According to HSE06 on r²SCAN geometries, a Zn atom (bonded to 4 O; to 5 O without the defect; 2.58 Å from the defect) at an O vacancy (charge +2; the missing O was bonded to 2 Ga and 1 Zn; nearest metals Ga at 2.3 Å, Zn at 2.6 Å, Ga at 3.0 Å, Ga at 3.4 Å and Zn at 3.4 Å) in amorphous InGaZnO4 (remark: such values missed their lab check; a learned potential made the glass) has a ⁶⁷Zn quadrupole coupling C_Q (eQV_zz/h) of 32.0 MHz.